First-principles data

zincblende GaN with 18.8% Ge and 6.25% charge-compensating vacancies on the cation sublattice (zero stress, one Ga36Ge9N48 special quasirandom structure (SQS)) was studied in r²SCAN+rVV10, where its mean Bader charge of Ga equals 1.66 e, its mean Bader charge of Ge equals 2.07 e and its mean Bader charge of N equals -1.63 e.

ZrO2 (Pca2₁) doped with Te at 3.12% of the cation sublattice (zero stress, one Zr31TeO64 special quasirandom structure (SQS)) was studied in r²SCAN+rVV10, where its mean Born effective charge of Te equals 5.56 e, its mean Born effective charge of Zr equals 5.39 e and its mean Born effective charge of O equals -2.70 e.

Within DFT (PBEsol), HfO2 (Pca2₁) doped with Ce at 25% of the cation sublattice (stress-free, one Hf24Ce8O64 SQS, homogeneous ferroelectric reversal, oxygen shifting across the cation planes via the Pbcm phase) (remark: the same calculation in r2SCAN+rVV10 missed its lab check; real films switch at far lower fields) is found to have an intrinsic coercive field from the path's steepest slope (forward) of 15.2 MV/cm and an intrinsic coercive field from the path's steepest slope (backward) of 14.8 MV/cm.

Within scalar-relativistic r²SCAN, an isolated neutral Sr–Ta atom pair (lowest-energy spin-unrestricted solution found) is found to have an expectation value of S² (0.35 Å apart) of 3.76, an expectation value of S² (0.4 Å apart) of 0.76, an expectation value of S² (0.45 Å apart) of 0.76, an expectation value of S² (0.5 Å apart) of 0.78, an expectation value of S² (0.6 Å apart) of 0.76 and an expectation value of S² (0.7 Å apart) of 0.76.

Within r²SCAN molecular dynamics, the recoil ejection of F from the surface of fluorinated monoclinic HfO2(001), with 7.6 bridging F per nm² (kick along the outward normal to the F atom, which has 2 F-Hf bonds to the surface and is outermost, 1.06 nm² cell at 0 K, one trajectory after a recoil of 8.735 eV) (remark: the fragment may still share charge with the slab where its flight was stopped) is found to have a force pulling the F back (at 5.84 fs) of 3.11 eV/Å, a force pulling the F back (at 12.28 fs) of 3.17 eV/Å, a force pulling the F back (at 18.36 fs) of 2.49 eV/Å, a force pulling the F back (at 26.66 fs) of 1.70 eV/Å, a force pulling the F back (at 36.08 fs) of 1.18 eV/Å and a force pulling the F back (at 44.72 fs) of 0.69 eV/Å.

The H–In complex (H_i–In_Sn) in tetragonal rutile SnO2 (lowest-energy configuration for each charge state) was studied in HSE06 hybrid DFT (remark: not checked against measurements), where its lowest principal value of the elastic dipole (positive if it expands the crystal) (charge 0) equals 4.9 eV, its middle principal value of the elastic dipole (positive if it expands the crystal) (charge 0) equals 8.1 eV and its highest principal value of the elastic dipole (positive if it expands the crystal) (charge 0) equals 10.9 eV.

RuO4 adsorbed on a full inhibitor layer of HCOOH (bound by HCOOH + OH* → CHO2* + H2O; 1.4 per nm²) on methylated amorphous SiO2 with 2.8 × 10¹⁴ Si-CH3/cm² and 1.4 × 10¹⁴ OH/cm² (SiOCH model) (cell footprint 1.45 nm², gas pressure set to 10 Pa) was studied in transition-state theory on ωB97M-V//r²SCAN+rVV10 (remark: not checked against measurements; one patch of a glass that a learned potential made; the slab may have a lower form; with estimated vibrations), where its log10 of the equilibrium fractional coverage by the intact molecule, ignoring reactions (250 °C) equals -7.0.

Within ωB97M-V//ωB97X-D3(BJ), the gas-phase dissociative ionization e⁻ + TiCl3(OSiMe3) → TiCl2(OSiMe3) + Cl⁺ + 2 e⁻ (remark: not checked against measurements) is found to have a thermochemical threshold energy at 0 K of 16.79 eV.

La4C2Br5 (space group #71) (r2SCAN-relaxed structure, a < b < c) was studied in HSE06 hybrid DFT (remark: without dispersion, so weakly bound layers or chains may lie too far apart), where its mean Fermi velocity equals 5.26 ×10⁵ m/s.

Within HSE06 hybrid DFT, an O atom (bonded to 1 H at 0.99 Å and 2 Si at 1.74 to 1.88 Å; bonded to the added H; 1.1 Å into the amorphous SiO2 from the interface) at interstitial H (charge +1; 1.3 Å into the amorphous SiO2 from the interface) in a stack of SiO2 on Si0.75Ge0.25(110) strained to Si (remark: one small model of the interface) is found to have an intrinsic-atomic-orbital (IAO) charge of O (ground state) of -0.74 e.

a parallel bilayer of MoSe2 in AbA BcB stacking (at -1% biaxial strain, sites lettered from the bottom, anions in capitals) was studied in rev-vdW-DF2 with spin-orbit coupling (remark: not checked against measurements), where its valence band maximum relative to the vacuum above (at K) equals -5.394 eV, its share of the valence band maximum on layer 1 from the bottom equals 1 %, its share of the valence band maximum on layer 2 from the bottom equals 99 %, its conduction band minimum relative to the vacuum above (at 0.55 of the way from Γ to K) equals -4.211 eV, its share of the conduction band minimum on layer 1 from the bottom equals 58 % and its share of the conduction band minimum on layer 2 from the bottom equals 42 %.

A Ga atom (bonded to 5 O; 2.41 Å from the defect) at interstitial H (charge -1; as a hydroxyl; nearest metals Ga at 2.4 Å, Ga at 2.4 Å, Zn at 2.9 Å, Ga at 2.9 Å and Ga at 3.3 Å) in a-Ga-Zn-O (cation ratio Ga:Zn = 5:1) was studied in r2SCAN meta-GGA (remark: such values missed their lab check; a learned potential made the glass; metals trap two of the electrons, and in HSE06 such forms are almost never as stable as charge +1), where its quadrupole coupling C_Q of ⁷¹Ga equals 17.2 MHz and its field-gradient asymmetry η equals 0.83.

Within r2SCAN meta-GGA, an O atom (neighbours Ga at 1.87 Å (which has 5 O), Ga at 1.89 Å (5 O), In at 2.07 Å (5 O); 3.64 Å from the defect) at an O vacancy (charge +2; the missing O was bonded to 3 In; nearest metals In at 1.9 Å, In at 2.3 Å, In at 2.4 Å, In at 3.1 Å and Ga at 3.2 Å) in a-In-Ga-O (cation ratio In:Ga = 1:1) (remark: such values missed their lab check; a learned potential made the glass) is found to have a quadrupole coupling C_Q of ¹⁷O of 4.20 MHz and a field-gradient asymmetry η of 0.34.

Within RPBE, an adsorbed Pd atom on Pd-terminated Pd2Si(10-11) (Fe2P structure) (most stable termination, unreconstructed) (remark: the same calculation in r2SCAN missed its lab check on pure metals' adatoms; the crystal distorts easily, so it may depend on the cell; the path runs obliquely to this direction) is found to have a migration barrier (along [010]) of 0.91 eV and a migration barrier (across [010]) of 0.91 eV.

Tetrakis(dimethylamido)hafnium adsorbed on H-terminated Si0.5Ge0.5(100)-(2×1) (one H per dimer atom) (cell footprint 1.22 nm², gas pressure set to 10 Pa) was studied in transition-state theory on HSE06-D3(BJ)//r²SCAN+rVV10 (remark: not checked against measurements; one random arrangement of the alloy), where its log10 of the equilibrium fractional coverage by the intact molecule, ignoring reactions (250 °C) equals -7.8.

Within one-shot HSE06 on r²SCAN+rVV10 orbitals and geometries, a free-standing (0001) film of 5 cation layers cut from layered hexagonal (P63/mmc) AlN (indexed on a 3.3 × 3.3 × 4.1 Å cell, bare) (remark: not checked against measurements; the k-mesh can miss a band edge) is found to have an electron affinity (from the bulk band edge, mean of both faces) of 0.83 eV.

the reaction N2H4* → NH2NH* + H* on Mo(110) precovered with 1.7 (Cp) per nm² (1.75 nm² cell) was studied in RPBE//rev-vdW-DF2 (remark: any barrier to entering the layer is left out), where its energy of the transition state relative to the gas-phase reactant equals 0.08 eV.

Within RPBE ΔSCF on r²SCAN+rVV10 geometries, a surface Ir atom (bonded to 9 Ir, and to O of the adsorbate; 1.2 Å below the adsorbate-free surface's top heavy atom; one of 2 alike) beside reacted EtCOOH (split into C3H5O (on Ir and O) and OH (on Ir)) on Ir(111) slab with a p(2×2) array of O adatoms in threefold fcc positions (¼ monolayer) (coverage = 0.98/nm2) (remark: its lab check passed, but had no case like this; other products may be lower) is found to have a core-level Ir 4f7/2 binding energy (from the Fermi level, calibrated to one measured line) of 60.76 eV and a core-level Ir 4f7/2 binding-energy shift (relative to the substrate's own line) of -0.05 eV.

wurtzite Al0.67Sc0.33N with Y on 8.33% of the cation sites ((0001) film at -2% biaxial strain, one quasi-random Al28Sc16Y4N48 cell, lowest unconstrained path found for polarization reversal in 48 formula units) was studied in DFT-LDA (remark: not checked against measurements), where its switching barrier equals 74.6 meV per formula unit.

Within HSE06 on r²SCAN+rVV10 geometries, wurtzite GaN with Mg on 25% of the cation sites and Ti on 25% of the cation sites (stress-free, one quasi-random Ga24Mg12Ti12N48 cell, uniform polarization reversal through the layered hexagonal structure) (remark: not checked against measurements) is found to have a switching barrier of 158.0 meV per formula unit.

Within ωB97M-V//PBE0-D3(BJ), the gas-phase reaction InH2(iPr) → InH3 + propene (remark: not checked against measurements) is found to have a reaction enthalpy at 298 K of 78.0 kJ/mol, a Gibbs energy of reaction at 298 K and 1 bar of 37 kJ/mol, a Gibbs energy of reaction at 500 K and 1 bar of 9 kJ/mol and a Gibbs energy of reaction at 700 K and 1 bar of -19 kJ/mol.

W hopping between interstitial positions in diamond-cubic Ge (path: the lowest for long-range travel, charge 0) was studied in DFT (PBEsol) (remark: a change of spin could lower the barrier), where its migration barrier equals 0.84 eV.

Within r²SCAN+rVV10, a substrate-free TiO2 film (tetragonal rutile, P42/mnm) with (101) orientation and 6 layers of cations (pristine surfaces, ε_biaxial = -2%) (remark: not checked against measurements) is found to have an effective coordination number in cation layer 1 (counted from the surface, mean of both faces) of 4.5, an effective coordination number in cation layer 2 (counted from the surface, mean of both faces) of 5.8 and an effective coordination number in cation layer 3 (counted from the surface, mean of both faces) of 5.9.

A metal with a share of the trapped electrons at an O vacancy (charge 0) in a-In-Ga-O (cation ratio In:Ga = 1:2) was studied in LAK on r²SCAN geometries (remark: such values missed their lab check; a learned potential made the glass), where its size of the quadrupole coupling C_Q of ⁷¹Ga (mean over 9 sites where that is Ga) equals 19.6 MHz, its size of the quadrupole coupling C_Q of ⁷¹Ga (lowest of 9 sites where that is Ga) equals 10.2 MHz, its size of the quadrupole coupling C_Q of ⁷¹Ga (highest of 9 sites where that is Ga) equals 28.6 MHz and its scatter (1σ) of the size of the quadrupole coupling C_Q of ⁷¹Ga (over 9 sites where that is Ga) equals 5.2 MHz.